DFT results

* Na2InBiCl6 (R3, #146): PBEsol elastic constant C13 14.41 GPa, elastic constant C33 22.83 GPa, elastic constant C44 7.58 GPa, Poisson's ratio (Voigt–Reuss–Hill average) 0.359, speed of sound (longitudinal, polycrystalline) 2.777 km/s, polycrystalline transverse sound velocity 1.300 km/s
* CsBeAs (P-6m2, #187): vdW-DF3-opt1 directionally averaged hole effective mass (harmonic mean) 0.385 m_e, G_VRH 28.79 GPa, aggregate Young's modulus Y (VRH) 69.87 GPa, total energy with respect to the C2/m structure 78.53 meV atom⁻¹, Poisson's ratio (Voigt–Reuss–Hill average) 0.213